An O atom (bonded to 2 In and 1 Zn at 1.92 to 2.14 Å) in low-density a-InGaZnO4 (ρ = 5.24 g/cm³) (quenched sample no. 7, free of defects) was studied in LAK on r2SCAN geometries (remark: such values missed their lab check; a learned potential made the glass), where its nuclear quadrupole coupling constant C_Q of ¹⁷O equals 4.10 MHz.